Computed values

Formula; Symmetry; System; Method; Remark; Calculated bandgap [eV]; experiment
rhombohedral ScZnInO4; R3m, #160; ε_[11-20] = -1.6%, uniaxial; PBE0; -; 4.17; -
SiSn; Pmma; -; B3LYP; doubtful: the step to a band edge, which was taken from another method's bands, may not hold here; 0.91; -
trigonal Pb3Zn3TeS2Se3; P31m, #157; using the Hg3Zn3TeS2Se3 cell parameters; HSE06@PBE; -; 1.24; -
tetragonal ordered CaZr0.5Ti0.5O2S; I4mm, #107; -; HSE06; -; 3.45; -
NaBiSSe; I41md; -0.5% biaxial strain in the (110) plane; TPSS; doubtful: the k-points may have missed a band edge, or a crossing of bands; 0.83; -
orthorhombic SnGe2N4; Imma, #74; -; RPBE; -; 0.62; -
β-magnesium arsenide; -; -; PBEsol; -; 0.89; Mg3As2 (cubic, Ia-3): band gap = 2.6 eV
HgZnS2; P3m1; +1% biaxial strain in the (10-10) plane; GW (G₀W₀@PBE); -; 0.99; -
orthorhombic ZnSbS; Pnma, #62; -; r2SCAN; -; 0.00; -
hexagonal Ca2Sc2CAs2; P-6m2, #187; using the Sr2Sc2CAs2 cell parameters; r2SCAN; -; 0.00; -
GeS; Cmcm; on the lattice of GeSe; GW (G₀W₀@PBEsol); -; 1.52; unstrained GeS (Pnma): band gap = 1.77 eV (298 K)
MgZr2TiBi2; Immm; +2% biaxial strain in the (001) plane, other dimensions held; PBE; -; 0.00; -
Pb3Zr2SnO9; Pm; -; HSE06; -; 3.86; -
InVC2; R3m; +4.5% biaxial strain in the (11-20) plane, other dimensions held; rSCAN; -; 0.63; -
rhombohedral ordered Mg0.5Hg0.5Se; R3m, #160; -; HSE06@PBE; -; 0.96; -
Zn2AsI; R3m; -; HSE06@PBE; -; 1.22; -
CSi2; P-3m1; -; PBEsol; -; 0.00; -
rhombohedral NaTaN2; R-3m, #166; using the CuTaN2 cell parameters; LDA+U; -; 1.47; -
orthorhombic ordered Sn0.5Si0.5O2; Cmmm, #65; +2.4% equibiaxial strain in (001), other strain components zero; HSE06; -; 3.15; -
tetragonal BeHgZn2Te4; P-4m2, #115; Pmm2 ordering, 57% unlike pairs; PBEsol; -; 0.87; -
B20 RhSn; -; ε_[110] = +0.5%, uniaxial; PBEsol; -; 0.00; -
cubic ZnTeO4; F-43m, #216; -; PBEsol; doubtful; 1.69; -
YN; P63/mmc; started as wurtzite; PBEsol; -; 0.61; YN (Fm-3m): band gap = 1.5 eV
trigonal ordered Hg0.25Zn0.75S; P3m1, #156; +0.75% biaxial strain parallel to (0001); HSE06@PBE; -; 1.77; -
trigonal Hf2W2AlC3; P-3m1, #164; -; rSCAN; -; 0.00; -
M-type lutetium tantalate; C2/c, #15; -; WC; -; 3.91; -
orthorhombic YZr2Ni3Al3; Imm2, #44; +2.4% biaxial strain parallel to (001); PBE; -; 0.00; -
guanajuatite (bismuth(III) selenide); -; -; RPBE; -; 0.98; Bi2Se3 (tetradymite, R-3m): band gap = 0.27 eV (298 K)
tetragonal Ba2ZnN2; I4/mmm, #139; -; PBE0@PBE; -; 1.89; -
BaSrTi2O6; P4/mmm; -; HSEsol; -; 3.11; Ba0.5Sr0.5TiO3 (alloy, Pm-3m): optical gap = 3.2 eV (film, spin-coated at 8000 rpm on Si(100), annealed 850 C, reflectance Tauc plot)
trigonal AlBNP; P3m1, #156; +2% equibiaxial strain in (0001), other strain components zero; HSE06@PBE; -; 1.99; -
Ti2Pt2SiGe; P-4m2; -1.6% biaxial strain in the (001) plane; PBE; -; 0.82; -